Computed values

Q: What does HSE06 + transition-state theory with r²SCAN prefactors give for a-InGaZnO4 (cooled at 3 K/ps) with interstitial H (realization no. 4 of the 168-atom cell) (remark: a learned potential made the glass; the activation energy is too high, to judge by measurements)?
A: The activation energy of the defect's diffusivity (charge +1, 100 to 400 °C) is 1.22 eV and the log10 of the diffusivity's Arrhenius prefactor in cm²/s (charge +1, 100 to 400 °C) is -1.3.

Q: What does r²SCAN + transition-state theory give for H interstitial in amorphous In-Ga-O (In:Ga = 1:2) (realization no. 2 of the 180-atom cell) (remark: a learned potential made the glass; the activation energy is too high, to judge by measurements)?
A: The activation energy of the defect's diffusivity (charge +1, 100 to 400 °C) is 1.25 eV and the log10 of the diffusivity's Arrhenius prefactor in cm²/s (charge +1, 100 to 400 °C) is -1.6.

Q: What does DD-PBE0 + transition-state theory with r²SCAN prefactors give for V_O in a-In-Ga-Zn-O (In:Ga:Zn = 3:1:1) (realization no. 8 of the 168-atom cell) (remark: a learned potential made the glass; not checked against measurements)?
A: The activation energy of the defect's diffusivity (charge +2, 100 to 400 °C) is 1.56 eV and the log10 of the diffusivity's Arrhenius prefactor in cm²/s (charge +2, 100 to 400 °C) is -2.1.

Q: What does HSE06 (relaxed in HSE06) + transition-state theory with r²SCAN prefactors give for V_O in a-In-Ga-Zn-O (In:Ga:Zn = 1:4:1) (realization no. 5 of the 174-atom cell) (remark: a learned potential made the glass; not checked against measurements)?
A: The activation energy of the defect's diffusivity (charge +2, 100 to 400 °C) is 1.44 eV and the log10 of the diffusivity's Arrhenius prefactor in cm²/s (charge +2, 100 to 400 °C) is -1.1.

Q: What does HSE06 + transition-state theory with r²SCAN prefactors give for H interstitial in amorphous Ga-Zn-O (Ga:Zn = 1:5) (realization no. 3 of the 150-atom cell) (remark: a learned potential made the glass; the activation energy is too high, to judge by measurements)?
A: The activation energy of the defect's diffusivity (charge +1, 100 to 400 °C) is 0.96 eV and the log10 of the diffusivity's Arrhenius prefactor in cm²/s (charge +1, 100 to 400 °C) is -1.6.

Q: What does HISS + transition-state theory with r²SCAN prefactors give for missing oxygen atom in the amorphous Ga2O3 network (realization no. 4 of the 180-atom cell) (remark: a learned potential made the glass; not checked against measurements; corrected for the glass's own relaxation; a lower path may be missing)?
A: The activation energy of the defect's diffusivity (charge +2, 100 to 400 °C) is 1.84 eV and the log10 of the diffusivity's Arrhenius prefactor in cm²/s (charge +2, 100 to 400 °C) is -0.6.

Task: estimate the DD-PBE0 + transition-state theory with r²SCAN prefactors result for V_O in a-In-Ga-Zn-O (In:Ga:Zn = 5:1:6) (realization no. 1 of the 162-atom cell) (remark: a learned potential made the glass; not checked against measurements; the highest saddle's energy is only estimated).
Answer: activation energy of the defect's diffusivity (charge +2, 100 to 400 °C) 1.18 eV and log10 of the diffusivity's Arrhenius prefactor in cm²/s (charge +2, 100 to 400 °C) -1.4

Q: What does HSE06 + transition-state theory with r²SCAN prefactors give for missing oxygen atom in amorphous In-Zn oxide with an In-to-Zn atomic ratio of 1:2 (realization no. 3 of the 156-atom cell) (remark: a learned potential made the glass; not checked against measurements)?
A: The activation energy of the defect's diffusivity (charge +2, 100 to 400 °C) is 1.33 eV and the log10 of the diffusivity's Arrhenius prefactor in cm²/s (charge +2, 100 to 400 °C) is -1.7.

Q: What does HSE06 (relaxed in HSE06) + transition-state theory with r²SCAN prefactors give for interstitial H in a non-crystalline In-Ga-Zn mixed oxide (In:Ga:Zn = 1:3:6 by moles of metal) (realization no. 8 of the 154-atom cell) (remark: a learned potential made the glass; the activation energy is too high, to judge by measurements)?
A: The activation energy of the defect's diffusivity (charge +1, 100 to 400 °C) is 1.22 eV and the log10 of the diffusivity's Arrhenius prefactor in cm²/s (charge +1, 100 to 400 °C) is -1.0.

Task: estimate the r²SCAN + transition-state theory result for interstitial H in a non-crystalline In-Ga-Zn mixed oxide (In:Ga:Zn = 2:1:3 by moles of metal) (realization no. 1 of the 162-atom cell) (remark: a learned potential made the glass; the activation energy is too high, to judge by measurements).
Answer: activation energy of the defect's diffusivity (charge +1, 100 to 400 °C) 1.34 eV and log10 of the diffusivity's Arrhenius prefactor in cm²/s (charge +1, 100 to 400 °C) -1.7

Task: estimate the r²SCAN + transition-state theory result for an O vacancy in amorphous In-Ga-Zn oxide (In:Ga:Zn = 1:1:2) (162-atom sample no. 3) (remark: a learned potential made the glass; not checked against measurements).
Answer: activation energy of the defect's diffusivity (charge +2, 100 to 400 °C) 1.31 eV and log10 of the diffusivity's Arrhenius prefactor in cm²/s (charge +2, 100 to 400 °C) -0.8

Q: What does HSE06 (relaxed in HSE06) + transition-state theory with r²SCAN prefactors give for interstitial H in a non-crystalline In-Ga-Zn mixed oxide (In:Ga:Zn = 1:3:2 by moles of metal) (realization no. 8 of the 168-atom cell) (remark: a learned potential made the glass; the activation energy is too high, to judge by measurements)?
A: The activation energy of the defect's diffusivity (charge +1, 100 to 400 °C) is 1.14 eV and the log10 of the diffusivity's Arrhenius prefactor in cm²/s (charge +1, 100 to 400 °C) is -1.6.

Task: estimate the DD-PBE0 + transition-state theory with r²SCAN prefactors result for interstitial H in amorphous In-Ga oxide (In:Ga = 2:1) (180-atom sample no. 2) (remark: a learned potential made the glass; the activation energy is too high, to judge by measurements).
Answer: activation energy of the defect's diffusivity (charge +1, 100 to 400 °C) 1.13 eV and log10 of the diffusivity's Arrhenius prefactor in cm²/s (charge +1, 100 to 400 °C) -1.6

Task: estimate the DD-PBE0 + transition-state theory with r²SCAN prefactors result for an O vacancy in amorphous In-Zn oxide (In:Zn = 2:1) (mean over samples) (remark: a learned potential made the glass; not checked against measurements).
Answer: activation energy of the defect's diffusivity (charge +2, 100 to 400 °C) 1.13 eV

Task: estimate the HISS + transition-state theory with r²SCAN prefactors result for H interstitial in amorphous Ga-Zn-O (Ga:Zn = 2:1) (realization no. 1 of the 168-atom cell) (remark: a learned potential made the glass; the activation energy is too high, to judge by measurements; the highest saddle's energy is only estimated).
Answer: activation energy of the defect's diffusivity (charge +1, 100 to 400 °C) 1.59 eV and log10 of the diffusivity's Arrhenius prefactor in cm²/s (charge +1, 100 to 400 °C) 0.2